Computed values

| Formula | Space group | Case | Method | Remark | Result |
|---|---|---|---|---|---|
| Sr2ThC6 | I4/mmm | - | r²SCAN+rVV10 | - | E_f -0.15 eV atom⁻¹ |
| DyCoSi3 | P-6m2 | - | DFT-r2SCAN | - | atomic volume 15.7 Å³ per atom |
| Pb2LaO3I | No. 129 | - | HSE06+D3 | - | computed band gap 2.37 eV |
| SrLa2S3F2 | No. 129 | - | r²SCAN, with faces that PET-OMat relaxed and DFT didn't | - | E_form (5 nm NP, MLFF-only slab relaxation) -3.084 eV atom⁻¹ |
| HfPd2Zn intermetallic | No. 139 | (112) slab | DFT-r2SCAN | on (112), nearest to Hf and Zn | r2SCAN energy of CH4 fragments coadsorbed on neighboring sites -0.15 eV |
| Li4TeI2 | No. 164 | - | a fit to the RPA's screening (on r²SCAN's bands) | - | screening wave vector 1.11 Å⁻¹ |
| silver tantalum oxide (AgTaO3) | No. 167 | - | DFT-r2SCAN | - | magnetization M 0.00 μ_B/atom |
| Sc2Pt2Hg intermetallic | No. 51 | treated as non-magnetic | r²SCAN+rVV10 | - | density 12.19 g cm⁻³; cohesive energy 5.29 eV atom⁻¹; Fermi-level density of states 0.466 per eV per atom |